| formula | space group | method | result |
|---|---|---|---|
| Sc2PdCuIn4 | Amm2 | r2SCAN meta-GGA | width of the photon-energy range with hyperbolic dispersion 0.00 eV; mean interband ε″ (800–2500 nm) 33 |
| Ti4Mo3Cu | Pmmm | r2SCAN meta-GGA | L* (CIELAB colour) 81; CIE 1976 a* coordinate -1; color parameter b* 3; metric chroma C*ab 3 |